DFT (LDA) predicts that rhombohedral LuAlH6 (R-3m, #166) (at 2 GPa) (remark: doubtful) has a hole eff. mass (directional harmonic avg.) of 0.362 m_e.
hybrid DFT (HSE06) predicts that tetragonal NaLiCrO4 (I-4, #82) (remark: doubtful) has a hole eff. mass (directional harmonic avg.) of 8.043 m_e.
r2SCAN+D3(BJ) gives monoclinic C4O2S4 (P21/c, #14) a hole eff. mass (directional harmonic avg.) of 3.324 m_e.
DFT (r2SCAN) predicts that In3GaAl2As6 (Cm) (+1.2% biaxial strain in the (001) plane) has a hole eff. mass (directional harmonic avg.) of 0.137 m_e, a median photon energy hν for optical transitions of 4.078 eV, an E_strain of 2.568 meV per atom and an average in-plane stress (tensile positive) of 1.359 GPa.
TASK predicts that trigonal CsLaPbF6 (P321, #150) (P3 order with 40% unlike pairs) (remark: doubtful) has a hole eff. mass (directional harmonic avg.) of 4.103 m_e.
DFT (PBEsol) predicts that CsCaBiBr6 (P-31c) has a hole eff. mass (directional harmonic avg.) of 7.968 m_e.
rev-vdW-DF2 predicts that ZnAg2C2O6 (P-3) (remark: doubtful) has a hole eff. mass (directional harmonic avg.) of 2.023 m_e.
DFT (r2SCAN) gives rhombohedral ordered Cd0.2Hg0.4Zn0.4S (R3m, #160) (at 8 GPa) a hole eff. mass (directional harmonic avg.) of 0.349 m_e.
DFT (PBEsol) predicts that monoclinic BaSb3 (P21/c, #14) (remark: doubtful: the gap is so narrow that the bands may be inverted) has a hole eff. mass (directional harmonic avg.) of 0.412 m_e.
DFT (PBEsol) gives monoclinic Li4CdN2 (C2/m, #12) (+2.4% biaxial strain in the (0001) plane) a hole eff. mass (directional harmonic avg.) of 1.162 m_e, a median photon energy hν for optical transitions of 3.683 eV, an E_strain of 4.422 meV per atom and an average in-plane stress (tensile positive) of 2.981 GPa.
LDA (VWN) gives trigonal Ca2TeCl2 (P-3m1, #164) (remark: doubtful) a hole eff. mass (directional harmonic avg.) of 0.588 m_e.
DFT (PBEsol) gives K2NiF4-type Ca2GeO4 (I4/mmm, #139) a hole eff. mass (directional harmonic avg.) of 1.224 m_e.
hybrid DFT (HSE06) predicts that rhombohedral NaCdI3 (R-3, #148) (-1% biaxial strain in the (0001) plane) (remark: doubtful) has a hole eff. mass (directional harmonic avg.) of 0.933 m_e.
HSE03 gives triclinic CuFeBr2I2 (P1, #1) (-1% biaxial strain in the (001) plane) a hole eff. mass (directional harmonic avg.) of 2.169 m_e and a maximum site-projected spin moment of 3.917 μB.
DFT (LDA) predicts that rhombohedral CuGaSi2O6 (R3, #146) (+1% biaxial strain in the (0001) plane) (remark: doubtful) has a hole eff. mass (directional harmonic avg.) of 3.828 m_e.
r2SCAN+rVV10 predicts that monoclinic PbBiSbTe4 (P21/m, #11) has a hole eff. mass (directional harmonic avg.) of 0.172 m_e.
mBJ gives orthorhombic HfSiO4 (Cmmm, #65) (on the lattice of TiSiO4) a hole eff. mass (directional harmonic avg.) of 1.880 m_e.
r2SCAN+rVV10 gives monoclinic C10H8I2N2Pt (C2/c, #15) (remark: doubtful) a hole eff. mass (directional harmonic avg.) of 2.844 m_e.
TASK gives orthorhombic HCl (Pnma, #62) (at 1.5 GPa) a hole eff. mass (directional harmonic avg.) of 1.661 m_e.
GLLB-SC gives tetragonal LiInTe2 (I-42d, #122) (on the lattice of LiGaTe2) a hole eff. mass (directional harmonic avg.) of 0.385 m_e.
DFT (PBEsol) predicts that tetragonal MgAg2TiSe4 (I-4, #82) has a hole eff. mass (directional harmonic avg.) of 0.892 m_e, an isotropic shear modulus μ (Hill approximation) of 9.76 GPa, an isotropic Young's modulus in the Voigt–Reuss–Hill (VRH) scheme of 27.65 GPa, a C11 of 66.51 GPa and a C12 of 50.23 GPa.
DFT (r2SCAN) predicts that FeNb2O6 (P42/mnm) (remark: doubtful: the gap is so narrow that the bands may be inverted) has a hole eff. mass (directional harmonic avg.) of 2.510 m_e.
TASK gives monoclinic As4S2TeSeCl4 (Cm, #8) a hole eff. mass (directional harmonic avg.) of 1.553 m_e.
HSE06+D3(BJ) gives C10H24As2O4 (C2/m) (remark: doubtful) a hole eff. mass (directional harmonic avg.) of 1.588 m_e.